First-principles data

r²SCAN predicts that a (01-12)-oriented surface of rhombohedral Nb-Cu compound Nb6Cu7 [R-3m, rhombohedral] has a WF of 4.23 eV. r²SCAN predicts that a (010)-oriented surface of orthorhombic lithium strontium germanide Li3Sr2Ge5 [Ibam, orthorhombic] has a WF of 3.88 eV. r²SCAN gives a (21-1)-oriented surface of monoclinic Nb-In compound Nb5In [C2/m, monoclinic] a WF of 3.65 eV. r²SCAN predicts that a (113)-oriented surface of orthorhombic zirconium titanium sulfide ZrTi2S [Cmcm, orthorhombic] has a WF of 3.44 eV. r²SCAN predicts that a (101)-oriented surface of tetragonal strontium calcium indium nitride Sr2Ca2In2N [I41/amd, tetragonal] has a WF of 2.50 eV. r²SCAN gives a (310)-oriented surface of tetragonal Fe-Co compound Fe4Co [I4/m, tetragonal] a WF of 4.92 eV. r²SCAN gives a (311)-oriented surface of orthorhombic Mo-Ir compound MoIr2 [Cmcm, orthorhombic] a WF of 4.97 eV. r²SCAN gives the (10-11) surface of Pd5AuIn3 [P63/mcm] a WF of 4.44 eV. GGA-PBEsol gives a (213)-oriented surface of tetragonal Ni-Rh compound NiRh3 [I4/mmm, tetragonal] a WF of 5.00 eV. GGA-PBEsol gives a (01-12)-oriented surface of rhombohedral platinum germanide PtGe64 [R-3m, rhombohedral] a WF of 4.58 eV. r²SCAN predicts that a (310)-oriented surface of tetragonal Ta-W compound TaW4 [I4/m, tetragonal] has a WF of 4.81 eV. r²SCAN gives a (011)-oriented surface of orthorhombic lanthanum telluride La5Te3 [Pnma, orthorhombic] a WF of 2.97 eV. r²SCAN+rVV10 gives the (201) surface of BaAuGa [P213] a WF of 3.08 eV. r²SCAN+rVV10 gives a (01-2)-oriented surface of triclinic nickel vanadium oxide NiV9O15 [P-1, triclinic] a WF of 3.95 eV. r²SCAN gives the (01-12) surface of Ag3In2 [P-3m1] a WF of 4.38 eV. r²SCAN predicts that the (010) surface of Y6CoTe2 [Amm2] has a WF of 2.99 eV. r²SCAN gives a (010)-oriented surface of orthorhombic titanium germanide Ti5Ge4 [Pnma, orthorhombic] a WF of 4.97 eV. r²SCAN gives the (11-20) surface of HfZr [P-6m2] a WF of 3.09 eV. r²SCAN gives a (013)-oriented surface of monoclinic barium palladium tin antimonide BaPd2SnSb [P21/m, monoclinic] a WF of 3.58 eV. r²SCAN predicts that the (0001) surface of GdHg5 [P-62m] has a WF of 3.92 eV. r²SCAN+rVV10 predicts that a (100)-oriented surface of cubic nickel aluminum germanide NiAlGe [F-43m, cubic] (ISPIN = 1) has a WF of 4.32 eV. r²SCAN gives the (11-22) surface of Nb2Co3Ga [P63/mmc] a WF of 4.31 eV. r²SCAN+rVV10 predicts that a (10-12)-oriented surface of hexagonal Y-Pt-Sn compound YPt2Sn [P63/mmc, hexagonal] has a WF of 3.94 eV. r²SCAN predicts that a (100)-oriented surface of cubic manganese antimonide MnSb3 [Im-3, cubic] has a WF of 4.75 eV.